Computed values

Q: What does PBE give for Al₃YN₄ (Cm)?
A: The mean distance from the Y site to its 4 nearest neighbours is 2.172 Å.

Task: estimate the r2SCAN result for Al₄Ga₃YN₈ (Cm).
Answer: mean distance from the Y site to its 4 nearest neighbours 2.157 Å

Q: What does PBE give for In₃Y₂BN₆ (Cm)?
A: The mean distance from the Y site to its 4 nearest neighbours is 2.289 Å.

Q: What does PBE give for Al₃YO₆ (C2/m)?
A: The mean distance from the Y site to its 4 nearest neighbours is 2.231 Å.